First-principles data

Compound	Space group	System	Functional	Remark	Result
C12H18As2O5	P1	under 1.5 GPa	rVV10	-	electron effective mass 1.41 m_e
C6H6BIO2	P-1	-	rVV10	doubtful	directionally averaged hole effective mass (harmonic mean) 3.532 m_e
SO3	P21/c	-	optB88-vdW	-	directionally averaged hole effective mass (harmonic mean) 3.443 m_e
Fe4 Mn3	I4/mmm	-	DFT-PBEsol	-	net magnetic moment μ 1.6 μB/atom